Calculated properties

Ta2PtCu [Pmm2]
functional: DFT (r2SCAN)
plasma frequency: 3.34 eV
rms band velocity at the Fermi level: 3.29 ×10⁵ m/s
bulk resistivity × electron mean free path: 16.0 ×10⁻¹⁶ Ω m²
lowest Drude plasma frequency: 2.51 eV
plasma frequency along the direction where it is highest: 3.88 eV
resistivity × MFP along the best axis: 12.2 ×10⁻¹⁶ Ω m²

monoclinic Ag<sub>2</sub>As<sub>3</sub>Se<sub>6</sub> [C2/m, no. 12]
functional: DFT (r2SCAN)
plasma frequency: 3.11 eV
rms band velocity at the Fermi level: 4.86 ×10⁵ m/s
bulk resistivity × electron mean free path: 25.6 ×10⁻¹⁶ Ω m²
lowest Drude plasma frequency: 2.38 eV
plasma frequency along the direction where it is highest: 3.59 eV
resistivity × MFP along the best axis: 19.8 ×10⁻¹⁶ Ω m²

cubic HfScZn<sub>4</sub> [F-43m, no. 216]
functional: DFT (r2SCAN)
plasma frequency: 4.16 eV
rms band velocity at the Fermi level: 4.60 ×10⁵ m/s
bulk resistivity × electron mean free path: 14.2 ×10⁻¹⁶ Ω m²
current spin polarization: -1 %

cubic Co<sub>5</sub>PdS<sub>8</sub> [F-43m, no. 216]
functional: DFT (r2SCAN)
plasma frequency: 1.44 eV
rms band velocity at the Fermi level: 1.83 ×10⁵ m/s
bulk resistivity × electron mean free path: 51.7 ×10⁻¹⁶ Ω m²
current spin polarization: 84 %

hexagonal BiMn<sub>2</sub>Te [P-6m2, no. 187]
functional: DFT (r2SCAN)
plasma frequency: 2.49 eV
rms band velocity at the Fermi level: 4.70 ×10⁵ m/s
bulk resistivity × electron mean free path: 41.8 ×10⁻¹⁶ Ω m²
lowest Drude plasma frequency: 1.29 eV
plasma frequency along the direction where it is highest: 2.90 eV
resistivity × MFP along the best axis: 31.2 ×10⁻¹⁶ Ω m²

SrMgPdAg [R3m]
functional: DFT (r2SCAN)
plasma frequency: 5.14 eV
rms band velocity at the Fermi level: 8.28 ×10⁵ m/s
bulk resistivity × electron mean free path: 16.2 ×10⁻¹⁶ Ω m²
lowest Drude plasma frequency: 4.10 eV
plasma frequency along the direction where it is highest: 5.59 eV
resistivity × MFP along the best axis: 14.3 ×10⁻¹⁶ Ω m²

orthorhombic Ca<sub>2</sub>CuHfSe<sub>5</sub> [Cmc2<sub>1</sub>, no. 36]
functional: DFT (r2SCAN)
plasma frequency: 1.76 eV
rms band velocity at the Fermi level: 2.76 ×10⁵ m/s
bulk resistivity × electron mean free path: 46.6 ×10⁻¹⁶ Ω m²
lowest Drude plasma frequency: 0.48 eV
plasma frequency along the direction where it is highest: 2.50 eV
resistivity × MFP along the best axis: 24.8 ×10⁻¹⁶ Ω m²

orthorhombic B<sub>6</sub>NbTi<sub>2</sub>V<sub>2</sub> [Cmmm, no. 65]
functional: DFT (r2SCAN)
plasma frequency: 3.30 eV
rms band velocity at the Fermi level: 4.10 ×10⁵ m/s
bulk resistivity × electron mean free path: 19.6 ×10⁻¹⁶ Ω m²
lowest Drude plasma frequency: 2.82 eV
plasma frequency along the direction where it is highest: 3.88 eV
resistivity × MFP along the best axis: 14.9 ×10⁻¹⁶ Ω m²

hexagonal Ge<sub>2</sub>Pd<sub>3</sub>Sc<sub>3</sub>Si [P-62m, no. 189]
functional: DFT (r2SCAN)
plasma frequency: 3.76 eV
rms band velocity at the Fermi level: 3.91 ×10⁵ m/s
bulk resistivity × electron mean free path: 14.7 ×10⁻¹⁶ Ω m²
lowest Drude plasma frequency: 3.05 eV
plasma frequency along the direction where it is highest: 4.88 eV
resistivity × MFP along the best axis: 9.98 ×10⁻¹⁶ Ω m²

hexagonal CoGa<sub>3</sub>Ru<sub>2</sub>Sc<sub>3</sub> [P-62m, no. 189]
functional: DFT (r2SCAN)
plasma frequency: 3.41 eV
rms band velocity at the Fermi level: 3.28 ×10⁵ m/s
bulk resistivity × electron mean free path: 15.8 ×10⁻¹⁶ Ω m²
lowest Drude plasma frequency: 2.81 eV
plasma frequency along the direction where it is highest: 4.38 eV
resistivity × MFP along the best axis: 9.51 ×10⁻¹⁶ Ω m²

rhombohedral AsLaSY [R3m, no. 160]
functional: r2SCAN+rVV10
plasma frequency: 4.48 eV
rms band velocity at the Fermi level: 7.62 ×10⁵ m/s
bulk resistivity × electron mean free path: 19.2 ×10⁻¹⁶ Ω m²
lowest Drude plasma frequency: 4.25 eV
plasma frequency along the direction where it is highest: 4.91 eV
resistivity × MFP along the best axis: 16.3 ×10⁻¹⁶ Ω m²

monoclinic Ni<sub>2</sub>Sc<sub>4</sub>Zn<sub>5</sub> [P2/m, no. 10]
functional: DFT (r2SCAN)
plasma frequency: 3.64 eV
rms band velocity at the Fermi level: 3.88 ×10⁵ m/s
bulk resistivity × electron mean free path: 16.0 ×10⁻¹⁶ Ω m²
lowest Drude plasma frequency: 2.98 eV
plasma frequency along the direction where it is highest: 4.33 eV
resistivity × MFP along the best axis: 12.7 ×10⁻¹⁶ Ω m²

rhombohedral AuNiRh<sub>2</sub>Sc<sub>4</sub> [R-3m, no. 166]
functional: DFT (r2SCAN)
plasma frequency: 5.85 eV
rms band velocity at the Fermi level: 6.23 ×10⁵ m/s
bulk resistivity × electron mean free path: 9.21 ×10⁻¹⁶ Ω m²
lowest Drude plasma frequency: 5.83 eV
plasma frequency along the direction where it is highest: 5.85 eV
resistivity × MFP along the best axis: 9.18 ×10⁻¹⁶ Ω m²

tetragonal BaLaNiO<sub>4</sub> [I4mm, no. 107]
functional: r2SCAN+U
plasma frequency: 2.08 eV
rms band velocity at the Fermi level: 4.36 ×10⁵ m/s
bulk resistivity × electron mean free path: 50.2 ×10⁻¹⁶ Ω m²
lowest Drude plasma frequency: 0.64 eV
plasma frequency along the direction where it is highest: 2.51 eV
resistivity × MFP along the best axis: 34.6 ×10⁻¹⁶ Ω m²

Np2Se5 [P42/nmc]
functional: DFT (r2SCAN)
plasma frequency: 3.94 eV
rms band velocity at the Fermi level: 4.65 ×10⁵ m/s
bulk resistivity × electron mean free path: 25.1 ×10⁻¹⁶ Ω m²
lowest Drude plasma frequency: 0.72 eV
plasma frequency along the direction where it is highest: 4.80 eV
resistivity × MFP along the best axis: 18.0 ×10⁻¹⁶ Ω m²

trigonal Ge<sub>2</sub>Sn<sub>2</sub>Sr [P-3m1, no. 164]
functional: DFT (r2SCAN)
plasma frequency: 3.75 eV
rms band velocity at the Fermi level: 8.22 ×10⁵ m/s
bulk resistivity × electron mean free path: 30.8 ×10⁻¹⁶ Ω m²
lowest Drude plasma frequency: 1.43 eV
plasma frequency along the direction where it is highest: 4.49 eV
resistivity × MFP along the best axis: 22.3 ×10⁻¹⁶ Ω m²

tetragonal In<sub>4</sub>La<sub>3</sub>Sr [P4/mmm, no. 123]
functional: DFT (r2SCAN)
plasma frequency: 3.33 eV
rms band velocity at the Fermi level: 4.66 ×10⁵ m/s
bulk resistivity × electron mean free path: 23.2 ×10⁻¹⁶ Ω m²
lowest Drude plasma frequency: 3.21 eV
plasma frequency along the direction where it is highest: 3.57 eV
resistivity × MFP along the best axis: 21.0 ×10⁻¹⁶ Ω m²

tetragonal AlGa<sub>3</sub>Y<sub>2</sub>Zn<sub>4</sub> [P-4m2, no. 115]
functional: DFT (r2SCAN)
plasma frequency: 4.70 eV
rms band velocity at the Fermi level: 8.05 ×10⁵ m/s
bulk resistivity × electron mean free path: 19.2 ×10⁻¹⁶ Ω m²
lowest Drude plasma frequency: 3.78 eV
plasma frequency along the direction where it is highest: 5.10 eV
resistivity × MFP along the best axis: 17.3 ×10⁻¹⁶ Ω m²

tetragonal Cu<sub>2</sub>PdPt [P4/mmm, no. 123]
functional: DFT (r2SCAN)
plasma frequency: 5.84 eV
rms band velocity at the Fermi level: 4.57 ×10⁵ m/s
bulk resistivity × electron mean free path: 8.79 ×10⁻¹⁶ Ω m²
lowest Drude plasma frequency: 5.49 eV
plasma frequency along the direction where it is highest: 6.00 eV
resistivity × MFP along the best axis: 8.10 ×10⁻¹⁶ Ω m²

ZnPdRh2O6 [Cmmm]
functional: DFT (r2SCAN)
plasma frequency: 1.77 eV
rms band velocity at the Fermi level: 1.62 ×10⁵ m/s
bulk resistivity × electron mean free path: 28.7 ×10⁻¹⁶ Ω m²
lowest Drude plasma frequency: 1.36 eV
plasma frequency along the direction where it is highest: 2.36 eV
resistivity × MFP along the best axis: 19.7 ×10⁻¹⁶ Ω m²

Zr5Fe4Rh [P4/mmm]
functional: DFT (r2SCAN)
plasma frequency: 4.09 eV
rms band velocity at the Fermi level: 3.84 ×10⁵ m/s
bulk resistivity × electron mean free path: 13.0 ×10⁻¹⁶ Ω m²
lowest Drude plasma frequency: 2.48 eV
plasma frequency along the direction where it is highest: 4.69 eV
resistivity × MFP along the best axis: 10.0 ×10⁻¹⁶ Ω m²

tetragonal AsCaPd [I4<sub>1</sub>md, no. 109]
functional: DFT (r2SCAN)
plasma frequency: 3.84 eV
rms band velocity at the Fermi level: 6.12 ×10⁵ m/s
bulk resistivity × electron mean free path: 20.7 ×10⁻¹⁶ Ω m²
lowest Drude plasma frequency: 3.48 eV
plasma frequency along the direction where it is highest: 4.00 eV
resistivity × MFP along the best axis: 18.5 ×10⁻¹⁶ Ω m²

orthorhombic Al<sub>2</sub>GaTi<sub>3</sub> [Cmmm, no. 65]
functional: DFT (r2SCAN)
plasma frequency: 4.62 eV
rms band velocity at the Fermi level: 4.26 ×10⁵ m/s
bulk resistivity × electron mean free path: 10.2 ×10⁻¹⁶ Ω m²
lowest Drude plasma frequency: 4.00 eV
plasma frequency along the direction where it is highest: 4.93 eV
resistivity × MFP along the best axis: 9.04 ×10⁻¹⁶ Ω m²

tetragonal CaNbRu [P4/nmm, no. 129]
functional: DFT (r2SCAN)
plasma frequency: 3.13 eV
rms band velocity at the Fermi level: 3.31 ×10⁵ m/s
bulk resistivity × electron mean free path: 18.2 ×10⁻¹⁶ Ω m²
lowest Drude plasma frequency: 1.84 eV
plasma frequency along the direction where it is highest: 3.61 eV
resistivity × MFP along the best axis: 14.0 ×10⁻¹⁶ Ω m²